DFT results

Calculations on a single W adatom on Cu(100) with Al in a quarter of its top layer with PBEsol (remark: the same calculation in r2SCAN+rVV10 missed its lab check on metal adatoms; the adatom is metastable, as it's lower once it enters or rearranges the surface; functionals disagree on its spin; the added element's arrangement is assumed) yield an atomic adsorption energy with respect to the isolated atom (negative means binding) of -4.223 eV.